Simulation summary

| crystal | symmetry | system | functional | result |
|---|---|---|---|---|
| SrPb2Te3 | P-3m1 | (11-20) surface, 11.5 Å film | SOGGA | computed min. direct gap 0.864 eV |
| InHgYMg | Imm2 | - | r2SCAN | average volume per atom 23.6 Å3/atom |
| L12 Ni3Pt | - | (111) surface plane, film 4.2 angstroms in thickness | PBEsol+SOC | specific surface energy 2.11 J/m2 |
| GaPt6Y | P4/mmm | neutral Pt monovacancy (next to 8 Pt and 4 Y), 32-atom host supercell | r2SCAN | DOS near E_F (about ±0.4 eV) 0.577 states/eV per atom |
| Pt3Ti2ZrSi3 | P3m1 | Al at the Si position (site 1 of 3), 1 out of 12 | HSE06 | computed largest energy gap near the Fermi level 1.611 eV; computed electronic gap between occupied and empty levels 0.000 eV |
| Ga3InAsSb3 | Cm | (010) surface plane, film 11.0 angstroms in thickness | PBEsol | DOS near E_F (about ±0.2 eV) 0.390 states/eV per atom |
| CuPt6Sb | P4/mmm | Co at the Pt position (next to 4 Cu and 8 Pt), 1 out of 24 | HISS | DOS near E_F (about ±0.4 eV) 0.385 states/eV per atom; spin polarization near the Fermi level 2.43 %; largest single-site spin moment (m_max) 2.589 μB |
| ZnAg2La | R-3m | (10-10) surface plane, film 7.9 angstroms in thickness | r²SCAN+SOC | electron work function 3.28 eV |
| InZnRhSr | R3m | - | PET-OMAD-S (machine-learned potential) | lowest ω_opt(Γ) (< 0 if imaginary) 79.40 cm^-1 |
| CsKZn2As2 | P-3m1 | neutral Zn vacancy, 24-atom cell | r²SCAN+SOC | computed largest energy gap near the Fermi level 0.433 eV; computed electronic gap between occupied and empty levels 0.000 eV |
| Sn2Ag2Ba3 | C2/m | (010) surface plane, film 7.4 angstroms in thickness | PBEsol | DOS near E_F (about ±0.2 eV) 0.675 states/eV per atom |
| rhombohedral BiBa2SbO6 | - | Zr at the Bi position, 1 out of 4 | TM | computed largest energy gap near the Fermi level 1.813 eV; computed electronic gap between occupied and empty levels 0.000 eV |
| AlNi4Hf2Mg | P-3m1 | - | r²SCAN+rVV10 | E_f -0.45 eV atom⁻¹ |
| Mo2Cr4VTa | P-4m2 | - | r2SCAN | lattice constant a 4.238 Å; lattice constant c 5.999 Å; calculated density 9.737 g/cc; mean nearest-neighbour (NN) spacing 2.581 Å; Cr–neighbour distance averaged over the 8 closest atoms 2.596 Å |
| iron germanium telluride (Fe3GeTe2) | P63/mmc | ultrathin sheet, 2L | r²SCAN+D3(BJ) | magnetic moment 1.17 Bohr magnetons per atom |
| Fe2CoSe4 | C2/m | (010) surface plane, film 5.2 angstroms in thickness | PBEsol+DMFT | largest paramagnetic-state d-shell local moment at long times 1.577 μB; largest instantaneous d-shell magnetic moment 2.254 μB; QP mass enhancement 2.819 |